First-principles data

Calculations on orthorhombic ordered Ag5Si0.5Ge0.5 (space group Imm2) with HSE12 yield a volume of 17.3 Å³ per atom.